According to r²SCAN on HSE06 geometries, a complex of an O vacancy and a Sr vacancy in tetragonal strontium titanate (charge +1, spin 1/2, on the O site with 4 Sr and 2 Ti at a mean 2.49 Å, about C1 symmetry, nucleus: Sr with 11 O at 2.58 to 2.82 Å, 2.58 Å from the atom with the most spin) (remark: this charge is never the stable one; some of the distortion may be the host's own; the isotropic part lacks core polarization) has an isotropic hyperfine interaction constant A$_{iso}$ for ⁸⁷Sr of 5.88 MHz and an axial hyperfine constant b(⁸⁷Sr) (with A∥ = a + 2b) of -0.40 MHz.